Computed values

According to DFT-r2SCAN, an In-on-Sn substitution (site 4 of 5) in monoclinic intermetallic AuCu6Sn5 (Pm) (1 of 10 replaced) has a D(E) averaged from about 0.4 eV below to about 0.4 eV above E_F of 0.349 states/eV per atom.

According to r2SCAN+SOC, a Ge-on-Ga substitution in tetragonal intermetallic Ag6ZnGa (P4/mmm) (1 of 4 replaced) has a substitutional energy of 0.60 eV.